HSE06 on r²SCAN geometries predicts that Zn2SnO4 (P4122) with Mo at 1.5×10²¹ cm⁻³ on 6.25% of Zn sites (r2SCAN cell dimensions of the dopant-free crystal, periodic neutral dopants on 6-coordinate sites with O ligands, spin-orbit effects excluded) (remark: not checked against measurements) has a calculated mean energy of the majority-spin Mo d level in the gap (above the valence band edge) of 2.02 eV, a calculated bottom of the majority-spin Mo d level in the gap (above the valence band edge) of 1.85 eV, a calculated top of the majority-spin Mo d level in the gap (above the valence band edge) of 2.14 eV, a filling of the majority-spin Mo d level in the gap of 100 % and a share on Mo of the majority-spin Mo d level in the gap of 78 %. r2SCAN gives Zn2SnO4 (P4122) with Mo on 3.12% of the Zn sites (7.7×10²⁰ cm⁻³) (periodic array of neutral dopants, site beside 6 O, at the undoped r2SCAN lattice, no spin-orbit coupling) (remark: not checked against measurements) a calculated mean energy of the majority-spin Mo d level in the gap (above the valence band edge) of 1.74 eV, a calculated bottom of the majority-spin Mo d level in the gap (above the valence band edge) of 1.55 eV, a calculated top of the majority-spin Mo d level in the gap (above the valence band edge) of 1.88 eV, a filling of the majority-spin Mo d level in the gap of 100 % and a share on Mo of the majority-spin Mo d level in the gap of 79 %.